niobium trialuminide (NbAl<sub>3</sub>) (I4/mmm), H bound to the Al vacancy, most stable Al vacancy site, H with 2 Nb and 2 Al neighbors by r²SCAN+rVV10 on rescaled r²SCAN geometries (remark: not checked against measurements) => binding energy of interstitial hydrogen to the vacancy excluding ZPE (positive for attraction) 0.87 eV